Computed values

formula & system & functional & remark & result \\
\hline
clean Pt(111) & surface Pt atom (bonded to 9 Pt, and to Al of the adsorbate; 0.1 Å above the adsorbate-free surface's top heavy atom; one of 2 alike) beside the adsorbed product of the step AlCl3 → AlCl2* + Cl*, θ = 0.94 nm⁻² & PBEsol ΔSCF on r2SCAN+rVV10 geometries & its lab check passed, but had no case like this; the program warned about the relaxation's electronic state; the product may have lower forms & Pt 4f7/2 binding energy (referenced to the Fermi level, calibrated to one measured line) 71.09 eV; XPS chemical shift of Pt 4f7/2 from the substrate component 0.02 eV \\
product complex of the gas-phase ligand exchange Sn(N(CH3)2)4 + Zn(C2H5)2 → Sn(N(CH3)2)3(C2H5) + Zn(N(CH3)2)(C2H5) & multiplicity: singlet & ωB97X-D3(BJ) & - & molar entropy at 298 K and 1 bar referenced to the isolated reactants -208.2 J/(mol K); internuclear distance R(N–Zn) of the additional bond between the two reactant fragments 2.07 angstrom; Mayer bond index of the additional N–Zn bond joining the two reactants 0.41; Hirshfeld group charge Q of the atoms originating from the first reactant -0.11 e \\
bare TiN(100) & surface Ti atom (bonded to 5 N, and to C of the adsorbate; 0.1 Å below the adsorbate-free surface's top heavy atom; one of 4 alike) beside reacted CF (split into C (on N and Ti) and F (on Ti)), coverage 0.86 per nm² & r2SCAN+rVV10 & other products may be lower & minimum Ti–N bond length 2.06 angstrom; longest Ti–N bond length 2.17 angstrom; substrate–adsorbate bond distance d(Ti–C) 2.44 angstrom \\
a-InGaO (In:Ga = 2:1) & In atom (bonded to 5 O at 2.03 to 2.28 Å), pristine, quenched model 4 & r2SCAN with semicore states & such values missed their lab check, which had only other elements; a learned potential made the glass & C_Q(¹¹⁵In) -217 MHz \\